Calculated properties

Task: estimate the HSE06 hybrid DFT result for TiRhCoGa (I-4m2).
Answer: total magnetic moment per atom 0.00 Bohr magnetons per atom